Calculated properties

Crystal & Space group & System & Method & Mean distance to the nearest neighbour [Å] & Distance between the film's outermost nuclei [Å] & Shortest distance between two atoms [Å] \\
\hline
Sn$_{4}$Pt & Ccce, No. 68 & (001) surface plane, 9.6 Å film & DFT (r2SCAN) & 2.685 & 8.324 & 2.639 \\
Sn$_{2}$F$_{3}$I & Cmcm, No. 63 & (110) surface plane, 4.1 Å film & DFT (PBEsol) & 2.289 & 2.531 & 2.096 \\